hybrid DFT (HSE06) predicts that PbSrCs2Cl6 (space group Fm-3m, No. 225) (at the lattice parameters of Cs2SrCdCl6) has a computed band-gap energy of 5.19 eV.
MS-PBEl predicts that Ti2Se (space group P6_3/mmc, No. 194) (at the lattice parameters of Hf2Se) has a DOS near EF (about ±0.2 eV) of 0.846 states/eV per atom.
HSEsol predicts that Cu2P (space group Fm-3m) has a DOS near EF (about ±0.2 eV) of 0.308 states/eV per atom and a mean Fermi speed of 9.838 10⁵ m/s.
DFT-PBEsol predicts that SnIn3Ba2 (space group Cm, No. 8) has a wavenumber of the lowest-lying optical phonon at the Brillouin zone centre (negative if imaginary) of 49.29 cm⁻¹.
WC gives B2 AlIr (remark: without LO-TO splitting) a highest-frequency Γ mode without LO–TO splitting of 289 cm⁻¹.
PET-OMat-S+D3(BJ) (machine-learned potential) predicts that Ga6Se5S (space group Cm, No. 8) has an average volume per atom of 24.1 Å3/atom.
DFT-PBEsol predicts that K5H4Br (space group Immm) (on the lattice of K5H4Cl) has a computed minimum direct energy gap of 3.509 eV.
DFT-PBEsol gives Ba4SbICl4 (space group Cm, No. 8) (+0.5% [010] uniaxial strain) a static dielectric constant of 9.8.
hybrid DFT (HSE06) predicts that Ga3NAs2 (space group P3m1, No. 156) (pressure: 3 GPa) has a computed band-gap energy of 0.00 eV.
HISS gives ZnFeRuTa (space group F-43m, No. 216) a computed band-gap energy of 0.00 eV.
OFR2 gives Ag4RuTi3 (space group P4/mmm, No. 123) (remark: doubtful: it includes the strain energy of another functional's geometry) a formation energy from the elements of -0.11 eV atom⁻¹.
rVV10 gives CdI2-type VTe2 ((0001)-plane biaxial strain: -4.5%) a net magnetic moment μ of 0.28 μ_B/atom.